First-principles data

| compound | space group | method | result |
|---|---|---|---|
| BaCdOSe | P6$_3$mc | DFT (r2SCAN) | calculated smallest direct gap 2.112 eV |
| Pb$_3$GeO$_6$ | R$\bar{3}$ | DFT-LDA | calculated band gap 0.5 eV |